Calculated properties

Within EAM (force field), TiPd3 (100) [I4/mmm] (7.7-Å-thick slab) is found to have a surface energy σ of 1.56 J/m^2. Within hybrid DFT (HSE06), Hf2GaC (11-20) [R-3m] (8.1-Å-thick slab) (remark: doubtful: it includes the strain energy of another functional's geometry) is found to have a surface energy σ of 2.57 J/m^2. WMoC (100) [Pca21] (6.0-Å-thick slab) was studied in PET-MAD-S 1.6 (machine-learned potential), where its surface energy σ equals 3.29 J/m^2. Within vdW-DF2, Ag2In (101) [I41/amd] (8.2-Å-thick slab) (remark: doubtful: it includes the strain energy of another functional's geometry) is found to have a surface energy σ of 0.30 J/m^2. Within r2SCAN+D3(BJ)-ATM, Sr2Ca2In2N (110) [I41/amd] (9.1-Å-thick slab) (remark: doubtful: it includes the strain energy of another functional's geometry) is found to have a surface energy σ of 0.89 J/m^2. Within hybrid DFT (HSE06), the (001) surface of beta-BiFeO3 [Pnma] (8.1 Å film) (remark: not the ground state; doubtful: it includes the strain energy of another functional's geometry) is found to have a surface energy σ of 0.81 J/m^2. The (001) surface of Co3PdNi [Cmcm] (4.0 Å film) was studied in EAM (force field), where its surface energy σ equals 1.75 J/m^2. The (110) surface of Nb2Ru3In [P4/mmm] (9.0 Å film) was studied in BEEF-vdW (remark: doubtful: it includes the strain energy of another functional's geometry), where its surface energy σ equals 1.74 J/m^2.